{"compound": "Cs2SiS3(20-1) surface", "space_group": "C2/m, No. 12", "method": "r2SCAN+rVV10", "surface energy σ [J m-2]": 0.27}
{"compound": "HfGaGe(151) surface", "space_group": "Cmcm, No. 63", "method": "r²SCAN", "surface energy σ [J m-2]": 1.31}